r²SCAN run on MAX-phase Ti2CGe, (10-10)-plane biaxial strain: +1.5% finished: density of states within about 0.2 eV of the Fermi level = 0.405 states/eV per atom, energy relative to the unstrained cell = 6.488 meV/atom, mean in-plane stress, positive in tension = 5.042 GPa